DFT results

We ran PET-OMAD-S (machine-learned potential) on NaGaGeSe₃S (#1) and found that its Hill-averaged shear modulus GH is 10.76 GPa, its polycrystalline Young's modulus (Hill) is 27.70 GPa, its largest normal-mode wavenumber at the simulation cell's Brillouin-zone center is 366.7 cm⁻¹, its NaGaGeS₄–NaGaGeSe₄ mixing energy (I4̄ endmembers as reference) is -0.553 meV per atom, its isotropic Poisson ratio (VRH) is 0.287 and its aggregate compressional wave velocity VP is 3.045 km s⁻¹.